{"compound": "La4GeTe3 (201) surface", "space_group": "Cmmm", "method": "r2SCAN+rVV10", "workfunction [eV]": 2.91}